Calculated properties

- hexagonal CuTi₃N (P6₃/mmc), at the lattice parameters of Ti₃AuN: MS2 D(E) averaged from about 0.2 eV below to about 0.2 eV above EF 0.748 states/eV per atom
- Nb2AuC (R-3m), +1% biaxial strain in the (10-10) plane: GGA-PBEsol D(E) averaged from about 0.2 eV below to about 0.2 eV above EF 0.488 states/eV per atom, average band velocity magnitude at EF 4.854 10⁵ m/s, strain energy per atom 3.183 meV atom⁻¹, mean biaxial stress (tension positive) 3.561 GPa